Calculated properties

- gadolinium tetraboride [P4/mbm, no. 127], gallium incorporated on the boron sublattice (site 3 of 3), 1 in every 32 substituted: GAM density of states within about 0.4 eV of the Fermi level 0.366 states/eV per atom, spin polarisation near the Fermi level -65.66 %, net spin moment of the cell 55.07 μB, largest spin moment on one atom 6.693 μB
- ScPtPdNi [Pmmm]: DFT (PBEsol) density of states within about 0.4 eV of the Fermi level 0.853 states/eV per atom, spin polarisation near the Fermi level -17.65 %, largest spin moment on one atom 0.272 μB
- CoAgAl₂ [Fm3̄m, no. 225], neutral silver vacancy defect, supercell size: 32 atoms, reference: pure elements: PET-OMat-S (machine-learned potential) defect formation energy -0.55 eV
- Co3Al [I4/mmm]: EAM (force field) volume 12.0 Å³/atom
- TbAg₂Si₂ [I4/mmm, no. 139]: PBEsol+SOC net moment 1.16 μB/atom
- Ga3Al2P3Sb2 [Imm2]: DFT (r2SCAN) hole mass (harmonic mean over directions) 0.263 m_e
- WCl₂Br₂ [Immm, no. 71], neutral bromine vacancy defect (site 1 of 2), cell size N_atoms = 30: r2SCAN+rVV10 (remark: doubtful) net spin moment of the cell 0.042 μB, largest spin moment on one atom 0.063 μB
- CsLi₂Sb(100) slab [Pmmn, no. 59], thickness t = 19.1 Å: DFT (r2SCAN) calculated band gap 1.36 eV
- Pd₃S₂(101̄1) slab [R32, no. 155], thickness t = 4.4 Å: TM (remark: doubtful: it includes the strain energy of another functional's geometry) surface energy 0.78 J/m2
- Ta₅WAs₆ [Amm2, no. 38]: MS-B86bl (remark: doubtful: it includes the strain energy of another functional's geometry) energy of formation -0.40 eV/atom
- Mg₃CdSe₄ [P4̄3m, no. 215], copper incorporated on the cadmium sublattice, 1 in every 8 substituted: DFT (r2SCAN) substitution energy 2.13 eV
- ZrTiGe(001) slab [I4/mmm, no. 139], thickness t = 7.4 Å: HISS calculated band gap 0.00 eV